At the r2SCAN+rVV10 level, the reaction Ta-O + H2S → Ta-SH + H-O of one molecule with one Ta-O bond in vitreous Ta₂O₅ (representative scissile bond of 1.87 Å, attacked Ta center 6-fold coordinated by O, departing O 2-fold by Ta with a bond angle of 135°) (remark: this method missed its lab check on reaction energies; a learned potential made the glass; other bonds change too; the search is unsure in glasses with a metal; the molecule splits at another bond first; the attacked bond doesn't fully break) shows a Gibbs free energy of reaction at 25 °C with each gas at 1 bar of 2.06 eV, a Gibbs free energy of reaction at 400 °C with each gas at 1 bar of 2.76 eV and a Gibbs free energy of reaction at 900 °C with each gas at 1 bar of 3.65 eV.